First-principles data

Compound & Space group & System & Functional & Remark & Result \\
\hline
substitutional Fe on an Ga site with added H near the amorphous SiO$_2$/amorphous InGaZnO$_4$ interface & - & 2.6 Å deep in a-InGaZnO$_4$, measured from interface 1 & TASK & one site in one model; one charge is only metastable; the glass itself may hold the carrier; includes a wider rearrangement of the stack; not checked against measurements & (+3/+2) charge transition level above the VBM of amorphous InGaZnO$_4$ -0.10 eV; (+3/+1) charge transition level above the VBM of amorphous InGaZnO$_4$ -0.32 eV; (+2/+1) charge transition level above the VBM of amorphous InGaZnO$_4$ -0.54 eV \\
MgO & Fm-3m & Li on Mg's site next to Li on Mg's site, charge -1, spin 1/2, about C2v symmetry, nucleus: Mg with 6 O at 2.04 to 2.13 Å, 2.1 Å from the atom with the most spin, mean of 2 alike & r2SCAN on HSE06 geometries & HSE06, which gave the structure, may spread the hole too far; the sign means little, as η is near 1 & ²⁵Mg NQCC 0.70 MHz \\
wurtzite ZnO & P6$_3$mc & complex formed by a F atom occupying an O lattice site and a Zn vacancy, total magnetic moment 2 μB for q = +1 and 1 μB for q = 0 & DD-r2SCAN & the carrier changes its orbital on the way; from an extrapolated curve; such barriers missed their lab check, and real ones can be far lower & electron capture barrier E$_b$ (classical, CCD, initial charge state q = +1) 0.53 eV; classical thermal barrier for hole capture from the 1D configuration-coordinate model, starting charge state 0 0.00 eV \\
amorphous In-Ga-Zn-O (In:Ga:Zn = 4:1:1) & - & O atom (bonded to 4 In; 2.99 Å from the defect) at interstitial H (charge +1; as a hydroxyl; nearest metals Ga at 2.6 Å, In at 2.6 Å, In at 2.8 Å, In at 3.0 Å and In at 3.3 Å) & LAK on r2SCAN geometries & such values missed their lab check; a learned potential made the glass; the structure isn't a minimum in HSE06; includes a lasting rearrangement of the glass & ¹⁷O QCC (C_Q) 2.61 MHz \\
gaseous Cu(MeCp)2⁺ & - & triplet, cation of: bis(methylcyclopentadienyl)copper & ωB97X-D3(BJ) & a ground state's spin is unsure & energy of zero-point vibrations 6.066 eV \\
beta-Si$_3$N$_4$ & - & complex formed by a Hf atom occupying a Si lattice site and a P atom occupying a Si lattice site, charge 0, spin 1/2, about C1 symmetry, nucleus: N with 3 Si at 1.73 to 1.76 Å, 3.17 Å from the atom with the most spin & HSE06 & this charge is never the stable one & isotropic ¹⁴N hfcc 38.2 MHz; dipolar hyperfine coupling T of ¹⁴N (A∥ = A$_{iso}$ + 2T) 2.16 MHz; e²Qq/h (¹⁴N) -2.07 MHz; asymmetry parameter of the electric-field-gradient (EFG) tensor 0.26; site spin magnetisation (Voronoi-cell integration) 0.070 electrons; s-orbital spin population in the atom's PAW sphere 0.012 electrons \\
Ru substituting for Al at the Σ5 (210)[001] symmetric tilt grain boundary in CsCl-type RuAl & - & 2.51 solute atoms per nm² & r2SCAN & - & smallest distance between two Ru atoms 2.57 angstrom; closest Ru-Al approach 2.72 angstrom; dilation normal to the GB plane relative to the clean GB 0.02 angstrom \\
decomposition of surface-bound H$_2$ to 2 surface-bound hydrogen atoms on Mo(321) already carrying 6.3 I per nm² & - & slab area 1.11 × 10⁻¹⁴ cm² per cell & r2SCAN+rVV10//rev-vdW-DF2 & not checked against measurements; an adsorbed state may be short-lived & surface reaction energy ΔE, each adsorbate in its own cell -1.40 eV \\
Ru(0001) with 1 ML of H in fcc sites & - & C atom (in a molecule with no bond to the surface; bonded to N and 2 C; C-N 1.38 Å, C-C 1.40 to 1.41 Å) of intact adsorbed benzotriazole, coverage = 0.99/nm2 & r2SCAN ΔSCF on r2SCAN+rVV10 geometries & its lab check passed, but had no case like this; a charge-transfer final state, so the main line may lie higher & C 1s core-level binding energy (CLBE, Fermi-level reference, aligned to one measured peak) 285.04 eV \\
initially clean Cu(110) surface with Cl at a coverage of 8.4 × 10¹⁴ cm⁻² & - & recoil ejection of Cu from the surface, Cu launched straight out along the surface normal, 7×Cu-Cu + 2×Cu-Cl bonds, 1.82 Å under the highest atom, A = 0.72 nm², T = 0 K & r2SCAN molecular dynamics & not checked against measurements & kinetic energy left in the outward centre-of-mass motion of CuCl$_2$ once free of the surface, estimated for a recoil of 6.24 eV 0.32 eV; kinetic energy left in the outward centre-of-mass motion of CuCl$_2$ once free of the surface, estimated for a recoil of 6.583 eV 0.19 eV \\
bare Ir(111) surface & - & band of the symmetric C-H stretch of CH3 bonded to Si (2 modes per cell) at the reacting site after the step SiMe3* → SiMe2* + Me* (earlier: SiMe3(NMe2) dissociates at its bond to NMe2), computational cell 1.0 nm² in area & PBEsol & the product may have lower forms & average bond length for the stretching mode 1.106 angstrom \\
a-In-Ga-O (cation ratio In:Ga = 2:1) & - & In atom (with a share of the trapped electrons; neighbours O at 2.18, 2.23, 2.24, 2.29 and 2.47 Å; nearest metal In at 2.87 Å; 3.51 Å from the defect) at interstitial H (charge -1; as a hydroxyl; nearest metals Ga at 2.4 Å, In at 2.5 Å, In at 2.7 Å, In at 2.7 Å and In at 2.8 Å) & LAK ΔSCF on r2SCAN geometries & not checked against measurements; a learned potential made the glass; metals trap two of the electrons, and in HSE06 such forms are almost never as stable as charge +1; without the cell's charged background, about 0.2 eV higher per unit of positive charge & In 3d chemical shift in binding energy, referenced to the average of all In sites in the defect-free film -0.19 eV \\
alpha-AlF$_3$ & R-3c & Ag in an interstitial position & r2SCAN with HSE06 band edges & a lower state may be missing; the guest may have taken a host atom's site; such peaks were too low in GaN & emission peak energy for radiative hole capture in charge state -1 5.89 eV \\
hydroxylated α-Al2O3(1-102), with 4.1 terminal OH and 4.1 bridging OH per nm² & - & etch step *Al + *OH + HF(g) + HF(g) → *Al-F + HF(g) + H2O(g) (HF turning OH into H2O, with a second HF as the proton's relay), 1.22 nm² cell & r2SCAN+rVV10 & - & ZPE correction to the reaction energy (separated reactants → separated products) 0.01 eV \\
monoclinic HfO2 & P21/c & Al on Hf's site next to interstitial Li, charge +1, spin 1/2, about C1 symmetry, nucleus: O with 1 Al at 1.90 Å, 1 Li at 2.08 Å and 2 Hf at 2.08 to 2.17 Å, 2.63 Å from the atom with the most spin & DD-PBE0 on HSE06 geometries & - & isotropic hyperfine interaction with the oxygen-17 nucleus -2.35 MHz; anisotropic ¹⁷O hyperfine coupling constant b (A∥ = a + 2b) -2.66 MHz; nuclear quadrupole coupling constant of ¹⁷O 1.49 MHz; site spin magnetisation (Voronoi-cell integration) 0.014 electrons \\
CCCHC(C)O* → CCCHCC* + O* step on the (101) face of Al/Cu-terminated θ-CuAl$_2$ & - & - & r2SCAN+rVV10//rev-vdW-DF2 & the same calculation in rev-vdW-DF2 missed its lab check; the surface itself rearranges; a much lower path may exist & forward barrier E$_a$,fwd, referenced to the adsorbed reactant 1.20 eV \\